DFT results

With DFT (r2SCAN), we obtain for CrGeO3(OH) in Cc a modulus of rigidity of 127 GPa and a modulus of elasticity of 315 GPa.

Calculations on FeTa3O6F6 in P21/c with r2SCAN+U+rVV10 yield a modulus of rigidity of 52 GPa and a modulus of elasticity of 100 GPa.

Calculations on BaPbAc2Ni2Ru2O12 in R-3 with DFT (r2SCAN) yield a modulus of rigidity of 65 GPa and a modulus of elasticity of 171 GPa.

With r2SCAN+rVV10, we obtain for Mg2CdTe3 (magnesium cadmium telluride) in Cc a modulus of rigidity of 13 GPa and a modulus of elasticity of 36 GPa.